Calculated properties

Ag1 Hg1 I1 S1 (Pmma); evGW@r2SCAN; calculated E_g: 2.7 eV
Mg2Pb5S4Se3 (Cm), Bi substituting for Se (site 2 of 3), 1 in 9; r2SCAN; a: 7.148 Å; b-axis length: 4.128 Å; unit cell dimension c: 24.37 Å; average distance from the dopant site to its 6 nearest neighbors: 3.051 Å; ΔV_atom/V_atom: 1.194 %
Au1 Pt3 Sb8 (0001) surface (R-3), 3.8 Å thick film; r2SCAN+SOC (remark: doubtful: it includes the strain energy of another functional's geometry); surface energy γ: 0.6 J m-2
Cu1 Pt1 Sc1 (I4mm); PBEsol; lowest q = 0 optical phonon frequency ν_opt (minus sign if imaginary): 127.0 cm-1
Cd2 Hg1 Se2 Te1 (11-20) surface (P3m1), 8.8 Å thick film; PBEsol; CBM depth below vacuum: 4.3 eV
Fe1 Mo1 Ti2 (110) surface (P4/mmm), 4.3 Å thick film; PBEsol; surface energy γ: 2.5 J m-2
Al2 As1 B4 N5 (Cm), neutral vacancy on the aluminum sublattice (site 1 of 2), 24 atoms per supercell, pure elements as reference; HSE06 (remark: doubtful: it includes the strain energy of another functional's geometry); formation enthalpy: 4.9 eV
MoReS3Se (Cm), sheet, 1 layer; r2SCAN+SOC; D(E) averaged from about 0.2 eV below to about 0.2 eV above E_F: 0.520 states/eV per atom
La1 Lu1 O12 W3 (Cc); PBEsol (remark: doubtful); hole conductivity effective mass (directional harmonic mean): 5.158 m_0
Rb2LaNb2O7Cl (P4/mmm), N substituting for O (6-fold site), 14.3% N; PBEsol+SOC (remark: doubtful: differences from other cells or methods may come from unequal k-meshes, smearings or other settings); maximum local spin moment: 0.550 μ_B
Te6 Zr5 (P-3m1), scandium incorporated on the zirconium sublattice (site 4 of 4), 1 in every 15 substituted; PBEsol; substitutional energy: -0.6 eV
Au2 Hf1 In1 (Fm-3m), zinc incorporated on the indium sublattice, 1 in every 8 substituted; SCAN+rVV10; D(E) averaged from about 0.4 eV below to about 0.4 eV above E_F: 0.264 states/eV per atom
Hf1 S8 Sn1 Ti2 (P2/m), neutral hafnium self-interstitial, 24 atoms per supercell, pure elements as reference; GAM (remark: doubtful: it includes the strain energy of another functional's geometry); formation enthalpy: -1.8 eV
Ba3 Cr1 Nb1 O9 Ta1 (P3m1); PBEsol; calculated E_g: 0.0 eV
Au4 La1 Y1, film, in (101) orientation,, thickness ~10 Å, Ag replacing the outermost Au atoms; HSEsol+SOC; work function Φ: 4.0 eV
Al2 Ni1 Sr1 (R-3m); MACE-MPA-0 (machine-learned potential); arithmetic mean of the Voigt and Reuss shear moduli: 33.29 GPa; VRH Young's modulus: 84.39 GPa; C11: 140.8 GPa; C12: 39.09 GPa; C13: 25.54 GPa; C33: 95.40 GPa
MnPd2O6 (P-31m); r2SCAN; magnetization M: 0.3 μ_B/atom
C1 Hf3 N3 Zr1 (Pm-3m), neutral oxygen in an interstitial position, 32 atoms/cell; r2SCAN; D(E) averaged from about 0.4 eV below to about 0.4 eV above E_F: 0.223 states/eV per atom
B2 Hg1 O6 Sn1 (R-3); r2SCAN; E_form: -2.0 eV/atom
As3 Cl3 S1 Se2 (R3); HSE06+D3(BJ); E_form: -0.4 eV/atom
Co5Se8 (I-4m2), neutral Se interstitial, 26-atom cell, Co-rich; LDA (remark: doubtful: it includes the strain energy of another functional's geometry); formation enthalpy: 2.0 eV
Al5 Ti1 (010) surface (C2/m), 12.8 Å thick film; r2SCAN; avg. NN distance r_NN: 2.716 Å; film thickness t from the outermost nuclear positions: 11.01 Å; shortest nearest-neighbor distance: 2.669 Å
Ti4InSbN2 (P-6m2), neutral In-on-Sb antisite, 32-atom cell; r2SCAN+D3(BJ); D(E) averaged from about 0.4 eV below to about 0.4 eV above E_F: 0.590 states/eV per atom
ordered AlAs0.4Sb0.6 (010) surface (Cm), 8.4 Å thick film; HSE12s; CBM depth below vacuum: 4.1 eV
Hf1 O8 Ru1 W2 (010) surface (Cmm2), 3.4 Å thick film; r2SCAN+rVV10; surface energy γ: 1.3 J m-2
Bi1 N1 Sr2 Zn1 (P2_1/m), selenium incorporated on the bismuth sublattice, 1 in every 6 substituted; r2SCAN (remark: doubtful); total magnetization of the cell: 0.000 μ_B; maximum local spin moment: 0.002 μ_B
C2 Mn2 Sr1 (100) surface (I4/mmm), 7.1 Å thick film; r2SCAN; avg. NN distance r_NN: 2.102 Å; film thickness t from the outermost nuclear positions: 5.287 Å; shortest nearest-neighbor distance: 1.874 Å
wolframite-type nickel tungstate (110) surface, 10.6 Å thick film; SCAN+rVV10 (remark: not the ground state); ionization potential: 7.8 eV
C1 N2 Zr8 (001) surface (C2/m), 9.7 Å thick film; SOGGA; D(E) averaged from about 0.2 eV below to about 0.2 eV above E_F: 1.133 states/eV per atom
Rh4Ni3Ge (I4/mmm), (100) surface, 3.8 Å film; r2SCAN; D(E) averaged from about 0.2 eV below to about 0.2 eV above E_F: 0.925 states/eV per atom; spin polarisation of the electronic states near the Fermi level: -68.25 %; maximum local spin moment: 1.196 μ_B
La1 Sb1 Te1 Y1 (R3m), neutral vacancy on the antimony sublattice, 28 atoms/cell; PBEsol; D(E) averaged from about 0.4 eV below to about 0.4 eV above E_F: 0.512 states/eV per atom
Ag1 Ca3 Mg2 (P4/mmm), zinc incorporated on the magnesium sublattice, 1 in every 8 substituted; PBEsol; D(E) averaged from about 0.4 eV below to about 0.4 eV above E_F: 0.752 states/eV per atom